interstitial F in amorphous InGaZnO4 (cooling rate of 270 × 10¹² K/s), site occupied as fluoride at defect charge -1, In cations 2.15, 2.16 and 2.55 Å from F, electron chemical potential at the CBM, ½F2 reference state by HISS (remark: a learned potential made the glass; not checked against measurements; one site in one model) -> defect formation energy E^f[X^q] for q = -1 -4.20 eV